DFT results

1. DyCu4In in F-43m, Sn substituting for In, 1 in 4: DFT-HSE06 (remark: doubtful: the cells may be in different spin or electronic states, so their differences needn't come from the stated change) electronic density of states near the Fermi level (within about 0.4 eV) 0.568 states/eV per atom, spin polarization near the Fermi level -73.68 %, total spin moment ms of the cell 18.9 μ_B, highest spin moment of any atom 4.626 μ_B
2. Rb₂KInF₆ in I4/m: evGW0@r2SCAN computed largest spacing between adjacent energy levels near the Fermi level 9.788 eV, computed electronic gap between occupied and empty levels 9.788 eV
3. Co9Ag7 in P3m1: PET-OMat-S (machine-learned potential) Hill shear modulus 40.37 GPa, VRH Young's modulus 109.5 GPa, elastic constant C11 204.7 GPa, elastic constant C12 114.6 GPa, elastic constant C13 78.50 GPa, elastic constant C33 197.9 GPa
4. Hf2N2Se in P63/mmc, (11-20) surface, 3.6 Å film: DFT-r2SCAN conduction band minimum below the vacuum level 4.34 eV
5. CrAu₂ in I4/mmm, neutral point defect Au_Cr, supercell of 24 atoms: DFT-r2SCAN mean outward relaxation of the nearest neighbours around the defect 0.033 Å, displacement d_max of the most displaced host atom 0.037 Å
6. (112̄0)-oriented CrZrCN surface in R3m, 7.9 Å slab: DFT-r2SCAN (remark: not the ground state) total magnetic moment per atom 0.31 μB/atom
7. nickel chloride in P6₃mc, point defect Te_Cl (site 2 of 2), 1 out of 16: DFT-HSE06 (remark: doubtful: it includes the strain energy of another functional's geometry) energy of substitution 2.78 eV
8. (100)-oriented Ba₂InO₃F surface in P4/nmm, 6.2 Å slab: optPBE-vdW computed minimum direct band gap 1.563 eV
9. (100)-oriented SrPt₂GaGe surface in P4/nmm, 4.3 Å slab: DFT-r2SCAN work function 3.14 eV
10. Si₅C in Cm, point defect Sb_Si (site 3 of 10), 1 out of 30: DFT-PBEsol electronic density of states near the Fermi level (within about 0.4 eV) 0.121 states/eV per atom
11. potassium chromium disulfide in R3m, point defect Mg_Cr, 1 out of 7: DFT-HSE06 computed largest spacing between adjacent energy levels near the Fermi level 2.301 eV, computed electronic gap between occupied and empty levels 0.000 eV, total spin moment ms of the cell 17 μ_B, highest spin moment of any atom 3.093 μ_B
12. CoNi₂, (0001) thin film, ~12 Å thick ({111} of the parent cubic lattice): DFT-PBEsol total magnetic moment per atom 1.01 μB/atom
13. Ti₃Ni₄As₄ in I4̄2m, point defect Sn_As (site 2 of 2), 1 out of 12: DFT-r2SCAN energy of substitution 1.64 eV
14. NiSi in Pmmn: WC electronic density of states near the Fermi level (within about 0.2 eV) 0.273 states/eV per atom, average Fermi velocity 5.870 10⁵ m/s
15. MnNi₅Ga₂ in Fmmm: DFT (LDA) total magnetic moment per atom 0.49 μB/atom
16. ordered Zr₁.₅Ti₁.₅Ir in R32: DFT-PBEsol volume 17.2 Å3/atom
17. ordered MoS₁.₅Te₀.₅ in Pmm2, neutral point defect V_Mo (site 1 of 4), supercell of 24 atoms: DFT-HSE06 computed electronic gap between occupied and empty levels 0.000 eV
18. (110)-oriented VCu₃O₆ surface in Cmc2₁, 13.2 Å slab: HSEsol total magnetic moment per atom 0.20 μB/atom
19. (110)-oriented Ca₂Ge₃O₈ surface in C2/m, 10.3 Å slab: r2SCAN+D3(BJ)-ATM γ_surf 1.13 J m-2
20. Hf3CoSi3 in C2/m: r2SCAN+SOC electronic density of states near the Fermi level (within about 0.4 eV) 0.469 states/eV per atom
21. (100)-oriented Li₂EuGeS₄ surface in I4̄2m, 16.2 Å slab: DFT-r2SCAN conduction band minimum below the vacuum level 4.15 eV
22. (010)-oriented Sn₂Si₃C₄Ge surface in Imm2, 3.4 Å slab: DFT-r2SCAN (remark: doubtful) electronic density of states near the Fermi level (within about 0.2 eV) 0.183 states/eV per atom
23. (110)-oriented PtPdTe₄ surface in C2/m, 7.9 Å slab: DFT-HSE06 (remark: doubtful: it includes the strain energy of another functional's geometry) γ_surf 0.60 J m-2
24. Cs2MnBr6, (111) film, about 12 Å thick (on the ordered crystal's own axes), with Tl for the outermost Cs: DFT-HSE06 highest spin moment of any atom 3.454 μ_B